First-principles data

[Boltzmann equation in the hybrid HSE06] beta-chromium phosphate (space group Cmcm): off-diagonal share of the lattice thermal conductivity at room temperature in an HSE06 BTE calculation = 0.84 %, mean frequency-normalised phonon linewidth at room temperature from HSE06 Boltzmann transport = 0.72 %